Calculated properties

pyrargyrite silver orthothioantimonite | HSE06 hybrid DFT | net spin moment: 0.00 Bohr magnetons per atom